{"compound": "hexagonal LaNiZn", "space_group": "P-62m", "system": "(10-10) surface plane, d_slab = 18.5 Å", "method": "r2SCAN+rVV10", "density of states within about 0.2 eV of the Fermi level [states/eV per atom]": 0.719}
{"compound": "monoclinic As4I3P3", "space_group": "Cm", "method": "LDA", "density of states within about 0.2 eV of the Fermi level [states/eV per atom]": 0.347}
{"compound": "hexagonal SiTa", "space_group": "P6_3/mmc", "method": "GGA-PBE", "density of states within about 0.2 eV of the Fermi level [states/eV per atom]": 0.797}
{"compound": "orthorhombic ordered Hf0.5Ti0.5Si", "space_group": "Pmc2_1", "system": "(010) surface plane, d_slab = 15.4 Å", "method": "GGA-PBE", "density of states within about 0.2 eV of the Fermi level [states/eV per atom]": 0.608}
{"compound": "HfSTe", "space_group": "P3m1", "system": "sheet, 1 layer", "method": "LDA", "density of states within about 0.2 eV of the Fermi level [states/eV per atom]": 0.235}
{"compound": "MgPd", "system": "film, in (110) orientation,, approx. thickness 9 Å, In instead of the outermost Mg", "method": "GGA-PBE", "remark": "doubtful", "density of states within about 0.2 eV of the Fermi level [states/eV per atom]": 0.452}
{"compound": "Pt2Mo-type VNi2", "space_group": "Immm", "system": "(100) surface, 5.0 Å film", "method": "LDA", "density of states within about 0.2 eV of the Fermi level [states/eV per atom]": 1.545}
{"compound": "orthorhombic NbSi4Ti", "space_group": "Pmma", "system": "(100) surface plane, d_slab = 7.1 Å", "method": "LDA", "density of states within about 0.2 eV of the Fermi level [states/eV per atom]": 0.455}
{"compound": "orthorhombic SiTi", "space_group": "Cmmm", "system": "(010) surface plane, d_slab = 6.2 Å", "method": "PBE+rVV10L", "density of states within about 0.2 eV of the Fermi level [states/eV per atom]": 0.737}
{"compound": "δ-WN", "space_group": "P-6m2", "system": "(11-20) surface, 8.5 Å film", "method": "r²SCAN", "density of states within about 0.2 eV of the Fermi level [states/eV per atom]": 0.460}
{"compound": "CaFeCoP2", "space_group": "I-4m2", "system": "(100) surface, 5.7 Å film", "method": "GGA-PBE", "remark": "doubtful", "density of states within about 0.2 eV of the Fermi level [states/eV per atom]": 0.960}
{"compound": "monoclinic Co2FeNi2", "space_group": "C2/m", "system": "(100) surface plane, d_slab = 10.6 Å", "method": "GGA-PBE", "density of states within about 0.2 eV of the Fermi level [states/eV per atom]": 1.146, "spin polarisation near the Fermi level [%]": -73.97, "largest spin moment on one atom [μB]": 2.752}
{"compound": "rhombohedral As2Mo2O", "space_group": "R-3m", "system": "(0001) surface plane, d_slab = 12.6 Å", "method": "r²SCAN", "density of states within about 0.2 eV of the Fermi level [states/eV per atom]": 0.838}
{"compound": "HfGa2-type Al2Ti", "system": "(001) surface plane, d_slab = 17.9 Å", "method": "revPBE", "density of states within about 0.2 eV of the Fermi level [states/eV per atom]": 0.415}
{"compound": "Ag3Au", "system": "film, in (0001) orientation,, approx. thickness 7 Å, Pt instead of the outermost Ag", "method": "PBE+SOC", "remark": "doubtful", "density of states within about 0.2 eV of the Fermi level [states/eV per atom]": 0.787}
{"compound": "RuNiGe4", "space_group": "R-3m", "system": "(11-20) surface, 4.1 Å film", "method": "GGA-PBE", "density of states within about 0.2 eV of the Fermi level [states/eV per atom]": 0.533}